Simulation summary

rev-vdW-DF2 run on bare GaN(10-10), ordered monolayer of the amine C6H7N (R-NH2 → RNH2*, R = phenyl), 4.06 molecules per nm², 2 per cell (remark: this kind of calculation missed its lab check; such tilts were far too large; protons moved, so the layer isn't quite the equation's product) finished: mean tilt of the tails from the surface normal = 46.5 degrees
rev-vdW-DF2 run on pristine (110) surface of rutile TiO2, ordered monolayer of the carboxylic acid C13H26O2 (R-COOH → RCOO* + H*, R = dodecyl, H* on a surface anion), 5.23 molecules/nm², 2 per cell (remark: this kind of calculation missed its lab check; sensitive to the slab's thickness; such tilts were far too large; not every molecule is bonded to the surface; protons moved, so the layer isn't quite the equation's product) finished: mean tilt of the tails from the surface normal = 26 degrees